First-principles data

| Crystal | Symmetry | Case | experiment | Theory | Remark | Result |
|---|---|---|---|---|---|---|
| NiAu2CuSn2 | Immm | under an applied pressure of 8 GPa | - | rev-vdW-DF2 | - | mean density of states in a window of roughly ±0.2 eV centred on E_F 0.396 states/eV per atom |
| Ta3Ni2 | I4/mmm | - | - | r2SCAN meta-GGA | - | crystallographic density D_x 14.56 g/cm³; mean nearest-neighbor separation 2.640 Å; a 3.153 Å; lattice constant c 15.14 Å; ⟨d⟩ from the Ni site to its 14 NNs 2.792 Å |
| TaB2 | P63/mmc | - | TaB2 (hexagonal, P6/mmm): formation enthalpy = -209.3 kJ/mol | RPA@r2SCAN | - | heat of formation -0.69 eV atom⁻¹ |
| Ba2GeO4 (dibarium germanate) | Fddd | - | - | r2SCAN+rVV10 | - | calculated direct band gap 4.318 eV |
| MgCdGe2As4 | I-4 | +2% uniaxial strain along [100] | - | HSE06 hybrid DFT | - | lattice constant c 11.11 Å; crystallographic density D_x 4.800 g/cm³; mean nearest-neighbor separation 2.493 Å; minimum first-shell coordination distance d_min of Mg 2.624 Å; longest Mg–neighbour distance in the first coordination sphere 2.626 Å; average transverse strain -0.688 % |
| Ni6InSn | P-6m2 | - | - | r2SCAN meta-GGA | - | cell volume per atom 12.6 Å³ per atom |
| B3PAsSb | P3m1 | - | - | r2SCAN meta-GGA | - | crystallographic density D_x 4.976 g/cm³; mean nearest-neighbor separation 2.048 Å; a 3.442 Å; lattice constant c 8.459 Å; ⟨d⟩ from the B site to its 4 NNs 2.112 Å |
| HfNb3Si2C6 | P3m1 | - | - | SOGGA11 | - | cell volume per atom 13.2 Å³ per atom |
| Zr5Sn | Cmmm | - | - | DFT-LDA | doubtful: the average over energy may be far from the value at the Fermi level itself, and can even change the other way | mean density of states in a window of roughly ±0.2 eV centred on E_F 1.100 states/eV per atom |
| ZrTiCl4F2 | I4/mmm | - | - | vdW-DF-C09 | doubtful: it includes the strain energy of another functional's geometry | mixing enthalpy with respect to Fm-3m ZrTiF6 and Fm-3m ZrTiCl6 -18.83 meV per atom |
| Ta3Pd2 | I4/mmm | - | - | GGA-PBEsol | - | lowest zone-center optical phonon frequency (negative if imaginary) 102.7 cm⁻¹; ab-plane electron-phonon resistivity at 300 K 15.76 μΩ cm; c-axis electron-phonon resistivity at 300 K 37.04 μΩ cm; λ 0.494; 300 K electron mean free path 5.760 nm |
| hcp elemental lithium | P63/mmc | - | - | r2SCAN meta-GGA | - | mean density of states in a window of roughly ±0.4 eV centred on E_F 0.433 states/eV per atom |
| TaV2S5Se | P3m1 | - | - | GGA-PBEsol | - | mean density of states in a window of roughly ±0.2 eV centred on E_F 0.541 states/eV per atom; spin polarization near the Fermi level -32.48 %; largest local magnetic moment (spin contribution) 1.105 Bohr magnetons |
| NbW3CN3 | Pmm2 | - | - | r2SCAN meta-GGA | - | λ 0.755; 300 K electron mean free path 4.611 nm |
| AlB3PAs3 | Pm | - | - | r2SCAN meta-GGA | - | lowest zone-center optical phonon frequency (negative if imaginary) 71.75 cm⁻¹ |
| WNi4 | I4/mmm | - | - | GGA-PBEsol | - | bulk modulus 242 GPa |
| Li2TeF6 | P-31m | - | - | HSE06 hybrid DFT | without LO-TO splitting | top zone-centre optical mode 531 cm⁻¹ |
| BaAuAs2 | Cmcm | - | - | GGA-PBEsol | - | mean density of states in a window of roughly ±0.2 eV centred on E_F 0.355 states/eV per atom |
| δ-WN | P-6m2 | +1% biaxial strain in the (10-10) plane | - | HSE06 hybrid DFT | without LO-TO splitting | top zone-centre optical mode 479 cm⁻¹ |
| Hf2ZrN2 | C2/m | - | - | GGA-PBEsol | - | mean density of states in a window of roughly ±0.4 eV centred on E_F 0.452 states/eV per atom |
| Sn2PtS3Se3 | P3m1 | uniaxial strain ε = +1.2% along [0001] | - | PET-OMat-S+D3(BJ) (machine-learned potential) | without LO-TO splitting | top zone-centre optical mode 321 cm⁻¹ |
| BaAg4La | F-43m | - | - | PET-OMat-S (machine-learned potential) | - | bulk modulus 45 GPa |
| In5P4Sb | I-4m2 | (001)-plane biaxial strain: -1% | - | BEEF-vdW | - | strain energy per atom 1.362 meV per atom; mean in-plane stress σ_∥ (positive = tensile) -0.760 GPa |
| NiGe | P213 | - | - | WC | - | lowest zone-center optical phonon frequency (negative if imaginary) 99.92 cm⁻¹ |
| ZrTiAs | I4/mmm | under an applied pressure of 10 GPa | - | HSE06 hybrid DFT | - | mean density of states in a window of roughly ±0.2 eV centred on E_F 0.350 states/eV per atom |
| MgY2Rh2 | Immm | - | - | GGA-PBEsol | without LO-TO splitting | top zone-centre optical mode 322 cm⁻¹ |
| Ta8Hg | I4/mmm | - | - | HSE03 | - | calculated band-gap energy 0.00 eV |
| Ba2LaS3 | P-3m1 | constrained to the Ca2LaS3 lattice | - | GGA-PBEsol | - | mean density of states in a window of roughly ±0.2 eV centred on E_F 0.252 states/eV per atom |
| Ba2SrTe3 | P-3m1 | - | - | HSE06 hybrid DFT | - | calculated direct band gap 2.873 eV |
| NiRh2Ga3 | P4/mmm | constrained to the IrRh2Ga3 lattice | - | LDA (VWN) | - | mean density of states in a window of roughly ±0.2 eV centred on E_F 0.552 states/eV per atom |
| Ag3BiSe4 | I-42m | - | - | TM | - | cell volume per atom 27.7 Å³ per atom |
| LiAlI4 | I-4 | -1.5% biaxial strain in the (100) plane | - | HSE06 hybrid DFT | - | calculated direct band gap 4.951 eV; strain energy per atom 0.635 meV per atom; mean in-plane stress σ_∥ (positive = tensile) -0.163 GPa |